crystal, space group, system, method, site spin magnetisation (Voronoi-cell integration) [electrons]
diamond cubic Si, Fd-3m, "titanium at an interstitial site, charge +1, spin 3/2, about Td symmetry, nucleus: Si with 4 Si at 2.33 to 2.36 Å, 4.8 Å from the atom with the most spin, mean of 4 alike", r²SCAN on HSE06 geometries, 0.010
3C-SiC, F-43m, "vacancy of Si, 3C polytype, charge -1, spin 3/2, about Td symmetry, nucleus: Si with 4 C at 1.88 to 1.89 Å, 3.58 Å from the atom with the most spin, mean of 6 alike", PBEsol on HSE06 geometries, 0.001